compound & symmetry & method & average volume per atom [Å3/atom] \\
\hline
ScW & P4/nmm & r2SCAN+SOC & 19.8 \\